| crystal | symmetry | system | method | result |
|---|---|---|---|---|
| hexagonal LaFeNi4 | P-6m2, hexagonal | Co replacing Ni (6-fold site), x_Co = 4.17% | DFT-PBEsol | density of states within about 0.4 eV of the Fermi energy 1.094 states/eV per atom; DOS spin polarization near E_F -50.28 %; total spin magnetic moment of the cell 23.65 Bohr magnetons; highest spin magnetic moment among all atomic sites 2.535 Bohr magnetons |
| TiTaAl4 | Amm2 | - | PET-OMAD-S (machine-learned potential) | lowest zone-centre optic mode frequency (negative when imaginary) 164.7 cm-1 |